When FeB-type HfSi(100) surface (film thickness 10.3 Å) is calculated with DFT (PBE), the surface energy is 2.43 J/m².